DFT results

When Pb₂CaS₃ (Immm, orthorhombic) is calculated with r2SCAN+rVV10, the energy separation ΔE to the next valence band is 0.79 eV. When Pd₃Ca₂O₈ (R-3m, rhombohedral) is calculated with DFT-r2SCAN, the energy separation ΔE to the next valence band is 0.35 eV.